Simulation summary

According to r2SCAN+rVV10, monoclinic P21/c Hf0.5Zr0.5O2 with 6.25% cation-site La doping and 1.56% of O sites vacant for charge compensation (clamped to the polar phase's (111) plane at 0% biaxial strain, in its own lowest orientation, one quasi-random Hf15Zr15La2O63 cell) (remark: the monoclinic phase is strongly distorted) has an effective coordination of O atoms of 3.3 and an average bond length of O of 2.123 Å.

According to r2SCAN+rVV10, tetragonal (P42/nmc) Hf0.5Zr0.5O2 with Ta on 6.25% of the cation sites and N on 3.12% of the anion sites (stress-free, one quasi-random Hf15Zr15Ta2O62N2 cell) has an effective coordination of O atoms of 3.2, an average bond length of O of 2.131 Å, an effective coordination of N atoms of 2.9 and an average bond length of N of 2.056 Å.

According to r2SCAN+rVV10, Sr-doped polar orthorhombic Hf0.5Zr0.5O2 (Pca2₁) with Sr on 3.12% of cation sites and charge-compensating vacancies on 1.56% of O sites ((111) film at -1% biaxial strain, one quasi-random Zr16Hf15SrO63 cell) has an effective coordination of O atoms of 3.4 and an average bond length of O of 2.130 Å.

At the r2SCAN+rVV10 level, (Ba, Mo) co-doped monoclinic HfO2 (P21/c) with 6.25% Ba and 6.25% Mo on the cation sites (stress-free, one quasi-random Hf28Ba2Mo2O64 cell) shows an effective coordination of O atoms of 3.0 and an average bond length of O of 2.093 Å.

According to r2SCAN+rVV10, (Ga, Ta) co-doped monoclinic ZrO2 (P21/c) with 12.5% Ga and 12.5% Ta on the cation sites (stress-free, one quasi-random Zr24Ga4Ta4O64 cell) has an effective coordination of O atoms of 3.2 and an average bond length of O of 2.102 Å.

According to r2SCAN+rVV10, tetragonal (P42/nmc) Hf0.5Zr0.5O2 with Al on 12.5% of the cation sites and compensating vacancies on 3.12% of the O sites (stress-free, one quasi-random Hf14Zr14Al4O62 cell) (remark: the tetragonal cell is distorted, and is tetragonal only on average) has an effective coordination of O atoms of 3.1 and an average bond length of O of 2.083 Å.

At the r2SCAN+rVV10 level, tetragonal (P42/nmc) Hf0.5Zr0.5O2 with Ga on 12.5% of the cation sites and compensating vacancies on 3.12% of the O sites (clamped to the polar phase's (001) plane at 0% biaxial strain, in its own lowest orientation, one quasi-random Hf14Zr14Ga4O62 cell) (remark: the tetragonal cell is distorted, and is tetragonal only on average) shows an effective coordination of O atoms of 3.1 and an average bond length of O of 2.103 Å.

At the r2SCAN+rVV10 level, monoclinic P21/c Hf0.5Zr0.5O2 with 12.5% cation-site La doping and 3.12% of O sites vacant for charge compensation (stress-free, one quasi-random Hf14Zr14La4O62 cell) shows an effective coordination of O atoms of 3.3 and an average bond length of O of 2.145 Å.

According to r2SCAN+rVV10, t-phase ZrO2 (space group P42/nmc) with 9.38 cation% Sc and 9.38 cation% V (stress-free, one quasi-random Zr26Sc3V3O64 cell) has an effective coordination of O atoms of 2.9 and an average bond length of O of 2.061 Å.

According to r2SCAN+rVV10, antipolar orthorhombic (Pbca) ZrO2 with Gd on 6.25% of the cation sites, Si on 3.12% of the cation sites and compensating vacancies on 1.56% of the O sites (stress-free, one quasi-random Zr29Gd2SiO63 cell) has an effective coordination of O atoms of 3.2 and an average bond length of O of 2.117 Å.

At the r2SCAN+rVV10 level, Gd,Si-codoped m-HfO2 (P21/c), 6.25% Gd and 3.12% Si per cation site, compensating V_O on 1.56% of O sites (stress-free, one quasi-random Hf29Gd2SiO63 cell) shows an effective coordination of O atoms of 3.2 and an average bond length of O of 2.097 Å.

At the r2SCAN+rVV10 level, Mg-doped polar orthorhombic Hf0.5Zr0.5O2 (Pca2₁) with Mg on 3.12% of cation sites and charge-compensating vacancies on 1.56% of O sites (clamped to the polar phase's (001) plane at 0% biaxial strain, in its own lowest orientation, one quasi-random Zr16Hf15MgO63 cell) shows an effective coordination of O atoms of 3.4 and an average bond length of O of 2.134 Å.

According to r2SCAN+rVV10, (Sr, Mo) co-doped monoclinic ZrO2 (P21/c) with 6.25% Sr and 6.25% Mo on the cation sites (stress-free, one quasi-random Zr28Sr2Mo2O64 cell) has an effective coordination of O atoms of 3.2 and an average bond length of O of 2.126 Å.

At the r2SCAN+rVV10 level, wurtzite Zn0.67Mg0.33O with substitutional Li on 8.33% of cations, charge-compensated by O vacancies on 4.17% of the O sublattice (stress-free, one quasi-random Zn28Mg16Li4O46 cell) shows an effective coordination of O atoms of 4.0 and an average bond length of O of 1.958 Å.

At the r2SCAN+rVV10 level, polar orthorhombic (Pca21) HfO2 with Al on 6.25% of the cation sites and Nb on 6.25% of the cation sites ((001) film at 0% biaxial strain, one quasi-random Hf28Al2Nb2O64 cell) shows an effective coordination of O atoms of 3.3 and an average bond length of O of 2.105 Å.

At the r2SCAN+rVV10 level, Ba-doped polar orthorhombic Hf0.5Zr0.5O2 (Pca2₁) with Ba on 3.12% of cation sites and charge-compensating vacancies on 1.56% of O sites ((001) film at -1% biaxial strain, one quasi-random Zr16Hf15BaO63 cell) shows an effective coordination of O atoms of 3.3 and an average bond length of O of 2.129 Å.

According to r2SCAN+rVV10, antipolar orthorhombic (Pbca) Hf0.5Zr0.5O2 with Y on 6.25% of the cation sites and compensating vacancies on 1.56% of the O sites (clamped to the polar phase's (001) plane at +3% biaxial strain, in its own lowest orientation, one quasi-random Hf15Zr15Y2O63 cell) has an effective coordination of O atoms of 3.4 and an average bond length of O of 2.161 Å.

At the r2SCAN+rVV10 level, (In, Nb) co-doped monoclinic HfO2 (P21/c) with 3.12% In and 3.12% Nb on the cation sites (stress-free, one quasi-random Hf30InNbO64 cell) shows an effective coordination of O atoms of 3.4 and an average bond length of O of 2.125 Å.

At the r2SCAN+rVV10 level, wurtzite Al0.67Sc0.33N with O on 6.25% of the anion sites and compensating vacancies on 2.08% of the cation sites (stress-free, one quasi-random Al31Sc16N45O3 cell) shows an effective coordination of O atoms of 2.9 and an average bond length of O of 1.899 Å.

According to r2SCAN+rVV10, rock-salt Zn0.67Mg0.33O with 4.17% Y substitution and 2.08% compensating cation vacancies (both per cation site) (stress-free, one quasi-random Zn29Mg16Y2O48 cell) has an effective coordination of O atoms of 5.8 and an average bond length of O of 2.124 Å.

At the r2SCAN+rVV10 level, (Y, Ta) co-doped monoclinic ZrO2 (P21/c) with 6.25% Y and 6.25% Ta on the cation sites (stress-free, one quasi-random Zr28Y2Ta2O64 cell) shows an effective coordination of O atoms of 3.4 and an average bond length of O of 2.140 Å.

According to r2SCAN+rVV10, t-phase ZrO2 (space group P42/nmc) with 6.25 cation% Y and 6.25 cation% Nb (clamped to the polar phase's (001) plane at -2% biaxial strain, in its own lowest orientation, one quasi-random Zr28Y2Nb2O64 cell) has an effective coordination of O atoms of 3.2 and an average bond length of O of 2.140 Å.

At the r2SCAN+rVV10 level, polar orthorhombic (Pca21) HfO2 with La on 3.12% of the cation sites, Gd on 3.12% of the cation sites and compensating vacancies on 1.56% of the O sites (stress-free, one quasi-random Hf30LaGdO63 cell) shows an effective coordination of O atoms of 3.4 and an average bond length of O of 2.134 Å.

At the r2SCAN+rVV10 level, Mg-doped polar orthorhombic Hf0.5Zr0.5O2 (Pca2₁) with Mg on 6.25% of cation sites and charge-compensating vacancies on 3.12% of O sites ((001) film at 0% biaxial strain, one quasi-random Hf15Zr15Mg2O62 cell) shows an effective coordination of O atoms of 3.4 and an average bond length of O of 2.129 Å.

According to r2SCAN+rVV10, Sr-doped polar orthorhombic Hf0.5Zr0.5O2 (Pca2₁) with Sr on 6.25% of cation sites and charge-compensating vacancies on 3.12% of O sites ((001) film at -2% biaxial strain, one quasi-random Hf15Zr15Sr2O62 cell) has an effective coordination of O atoms of 3.3 and an average bond length of O of 2.119 Å.

At the r2SCAN+rVV10 level, polar orthorhombic ZrO2 whose cation sites are 3.12% Al and 3.12% Y, with 1.56% of the O sites vacant to compensate (stress-free, one quasi-random Zr30AlYO63 cell) shows an effective coordination of O atoms of 3.3 and an average bond length of O of 2.132 Å.

According to r2SCAN+rVV10, wurtzite Al0.75Sc0.25N with O on 6.25% of the anion sites and compensating vacancies on 2.08% of the cation sites ((0001) film at 0% biaxial strain, one quasi-random Al35Sc12N45O3 cell) has an effective coordination of O atoms of 2.8 and an average bond length of O of 1.873 Å.

At the r2SCAN+rVV10 level, layered hexagonal (held flat) ZnO with Na on 16.7% of the cation sites and Al on 16.7% of the cation sites (stress-free, one quasi-random Zn32Na8Al8O48 cell) shows an effective coordination of O atoms of 4.0 and an average bond length of O of 1.988 Å.

According to r2SCAN+rVV10, vacancy-compensated Ca-doped Hf0.5Zr0.5O2 in the antipolar Pbca structure, 3.12% Ca on cation sites, 1.56% V_O on O sites (clamped to the polar phase's (001) plane at -1% biaxial strain, in its own lowest orientation, one quasi-random Zr16Hf15CaO63 cell) has an effective coordination of O atoms of 3.4 and an average bond length of O of 2.133 Å.

According to r2SCAN+rVV10, Pca2₁ Hf0.5Zr0.5O2 with 3.12% Gd on cation sites and 1.56% F on anion sites (stress-free, one quasi-random Zr16Hf15GdO63F cell) has an effective coordination of O atoms of 3.4, an average bond length of O of 2.141 Å, an effective coordination of F atoms of 3.0 and an average bond length of F of 2.207 Å.

According to r2SCAN+rVV10, vacancy-compensated Er-doped Hf0.5Zr0.5O2 in the antipolar Pbca structure, 12.5% Er on cation sites, 3.12% V_O on O sites (stress-free, one quasi-random Hf14Zr14Er4O62 cell) has an effective coordination of O atoms of 3.4 and an average bond length of O of 2.144 Å.

At the r2SCAN+rVV10 level, t-phase HfO2 (space group P42/nmc) with 6.25 cation% Sc and 6.25 cation% Ta (stress-free, one quasi-random Hf28Sc2Ta2O64 cell) shows an effective coordination of O atoms of 3.2 and an average bond length of O of 2.123 Å.